[PET-OMAD-S (machine-learned potential)] orthorhombic Pd2GeSi [Pmn2_1, orthorhombic]: volume = 15 Å³ per atom